- Ge2N2O(110) surface (Cmc2_1, orthorhombic), 19.7 Å thick layer: GGA-PBEsol conduction band minimum below the vacuum level 4.6 eV